Ba2TiSnO6 (Fm-3m, cubic), P-on-O substitution, 1-in-24 replacement / HSE03 (remark: doubtful: the run may have ended in a false, metastable or unconverged electronic or spin state) / calculated widest gap near the Fermi level 1.912 eV / calculated gap between filled and empty levels 0.000 eV
ZrTi2Te6 (P-31m) / r2SCAN+rVV10 / calculated band gap 0.00 eV
4Hb-TaS2 (P63/mmc, hexagonal), Cd-on-Ta substitution (site 2 of 2), 1-in-12 replacement / HSE06+D3(BJ) / density of states within about 0.4 eV of the Fermi level 0.360 states/eV per atom
ScNbSi(001) surface (P4/nmm, tetragonal), 14.6 Å thin film / BLYP (remark: doubtful: it includes the strain energy of another functional's geometry) / surface energy 0.98 J/m²
Sn6As2PSe6 (C2/m, monoclinic) / rev-vdW-DF2 / mean distance from P to its 6 nearest neighbours 2.804 Å / mean distance from As to its 6 nearest neighbours 2.856 Å
Cs2AgAuF6 (I4/mmm, tetragonal) / DFT-PBEsol / formation energy -1.78 eV per atom
Sc3Zr3FeBi2 (P-62m, hexagonal) / DFT-r2SCAN / formation energy -0.38 eV per atom
CaFeSbO5 (C2/c) / optB88-vdW / largest spin moment on one atom 3.854 μB
MgAg3ZnGa (P21/m), (100) surface, 22.2 Å film / DFT-r2SCAN / mean distance to the nearest neighbour 2.743 Å / distance between the film's outermost nuclei 21.13 Å / shortest distance between two atoms 2.709 Å
Ti2Pd3Te8Se2 (P3m1), Nb substituting for Ti (next to 3 Se and 3 Te), 1 in 6 / optB88-vdW / density of states within about 0.4 eV of the Fermi level 0.622 states/eV per atom
Mo2Ru3Ni (P-6m2, hexagonal) / MACE-MPA-0 (machine-learned potential) / lowest optical phonon at the zone centre (negative if imaginary) 63.72 cm⁻¹
Pd6AuSn12 (R-3, rhombohedral), neutral Au on the Sn site (4-fold site), supercell size: 38 atoms, reference: pure elements / MS-PBEl (remark: doubtful: it includes the strain energy of another functional's geometry) / formation energy 0.52 eV